Computed values

intermetallic Pd3Cu5 (Cmmm), neutral Pd-site vacancy (V_Pd) (next to 10 Cu and 2 Pd), 32-atom cell by DFT-PBEsol → density of states N(E) averaged over approximately EF ± 0.4 eV 0.516 states/eV per atom
molybdenum ruthenium cobalt silicide MoRuCoSi3 (R3m), vanadium incorporated on the Mo sublattice (4-fold site), 1 in 6 by HSEsol → density of states N(E) averaged over approximately EF ± 0.4 eV 0.240 states/eV per atom
intermetallic Ca2PdAu3In2 (P3m1), neutral Au-site vacancy (V_Au) (next to 1 Au, 4 Ca, 3 In and 3 Pd), 32-atom cell by WC → density of states N(E) averaged over approximately EF ± 0.4 eV 0.446 states/eV per atom
hafnium zirconium oxide HfZr3O (Pm-3m) by HSE12 → density of states N(E) averaged over approximately EF ± 0.4 eV 0.497 states/eV per atom
Pd5CuAs (P4/mmm), neutral Pd vacancy (11-fold site), 28-atom cell by WC → density of states N(E) averaged over approximately EF ± 0.4 eV 0.596 states/eV per atom
magnesium indium manganese sulfide Mg2In3MnS8 (R-3m), Ga incorporated on the Mg sublattice (Ga_Mg), 1 in 4 by DFT-PBEsol → density of states N(E) averaged over approximately EF ± 0.4 eV 0.145 states/eV per atom, spin polarisation near the Fermi level 77.38 %, M_tot per cell 8.999 μ_B, maximum site-projected spin moment 4.125 μ_B
intermetallic Pd3Ni3In14 (R3m), Pb incorporated on the In sublattice (Pb_In) (next to 4 In and 3 Ni), 1 in 28 by r²SCAN+SOC (remark: doubtful: the k-mesh, or the interpolation on it, may be too coarse) → density of states N(E) averaged over approximately EF ± 0.4 eV 0.236 states/eV per atom
barium copper phosphide Ba2Cu6P3 (P-62m) by mBEEF → density of states N(E) averaged over approximately EF ± 0.4 eV 0.199 states/eV per atom
L21 MnCo2Si, Ca incorporated on the Co sublattice (Ca_Co), 1 in 16 by hybrid DFT (HSE06) → density of states N(E) averaged over approximately EF ± 0.4 eV 0.300 states/eV per atom, spin polarisation near the Fermi level -7.63 %, M_tot per cell 46.02 μ_B, maximum site-projected spin moment 3.661 μ_B
intermetallic MoRh7 (Fm-3m), neutral C interstitial defect (C_i), 32-atom cell by DFT-PBEsol → density of states N(E) averaged over approximately EF ± 0.4 eV 1.115 states/eV per atom
Ti4TaRu3Al2 (P4mm) by r²SCAN+rVV10 → density of states N(E) averaged over approximately EF ± 0.4 eV 0.868 states/eV per atom
intermetallic Ta3Cr8Ga (P3m1), neutral Cr-site vacancy (V_Cr) (site 2 of 4), 36-atom cell by r²SCAN+rVV10 → density of states N(E) averaged over approximately EF ± 0.4 eV 0.806 states/eV per atom